Calculated properties

We ran Boltzmann equation in r2SCAN+rVV10 on AgMg2InS4 [Pmn21] (temperature: 300) and found that its mean lattice thermal conductivity at 300 K by the Boltzmann equation in r2SCAN is 2.26 W/(m K), its lattice thermal conductivity in r2SCAN with dispersion forces at 300 K in the worst direction is 1.85 W/(m K), its ratio of the lattice thermal conductivity in r2SCAN with dispersion forces at 300 K in the best direction to that in the worst is 1.5, its mean width of the phonons, as a share of their frequency, in r2SCAN with dispersion forces at 300 K is 2.3 % and its share of the lattice thermal conductivity that is tunnelling between modes at 300 K by the Boltzmann equation in r2SCAN is 6.49 %. We ran Boltzmann equation in r2SCAN on monoclinic Mg2Si5N8 [Cc] (temperature: 300, grain: 1) and found that its mean lattice thermal conductivity at 300 K by the Boltzmann equation in r2SCAN is 8.99 W/(m K), its lattice thermal conductivity in its worst direction at 300 K by the Boltzmann equation in r2SCAN is 6.60 W/(m K), its ratio of the best direction's lattice thermal conductivity to the worst's at 300 K by the Boltzmann equation in r2SCAN is 1.76, its mean width of the phonons, as a share of their frequency, at 300 K by the Boltzmann equation in r2SCAN is 1.46 %, its share of the lattice thermal conductivity that is tunnelling between modes at 300 K by the Boltzmann equation in r2SCAN is 8.78 % and its mean lattice thermal conductivity in grains of 1 nm at 300 K by the Boltzmann equation in r2SCAN is 1.60 W/(m K). We ran Boltzmann equation in r2SCAN+rVV10 on CdGaSbTe [R3m] (temperature: 300, grain: 50) and found that its mean lattice thermal conductivity at 300 K by the Boltzmann equation in r2SCAN is 6.83 W/(m K), its lattice thermal conductivity in its worst direction at 300 K by the Boltzmann equation in r2SCAN is 5.79 W/(m K), its ratio of the best direction's lattice thermal conductivity to the worst's at 300 K by the Boltzmann equation in r2SCAN is 1.27, its mean width of the phonons, as a share of their frequency, at 300 K by the Boltzmann equation in r2SCAN is 1.28 %, its share of the lattice thermal conductivity that is tunnelling between modes at 300 K by the Boltzmann equation in r2SCAN is 0.72 % and its mean lattice thermal conductivity in grains of 50 nm at 300 K by the Boltzmann equation in r2SCAN is 3.12 W/(m K). We ran Boltzmann equation in r2SCAN+rVV10 on tetragonal Be4Te3Se [I-42m] (temperature: 300) and found that its mean lattice thermal conductivity at 300 K by the Boltzmann equation in r2SCAN is 41.50 W/(m K), its lattice thermal conductivity in its worst direction at 300 K by the Boltzmann equation in r2SCAN is 39.99 W/(m K), its ratio of the best direction's lattice thermal conductivity to the worst's at 300 K by the Boltzmann equation in r2SCAN is 1.06, its mean width of the phonons, as a share of their frequency, at 300 K by the Boltzmann equation in r2SCAN is 0.25 % and its share of the lattice thermal conductivity that is tunnelling between modes at 300 K by the Boltzmann equation in r2SCAN is 0.30 %.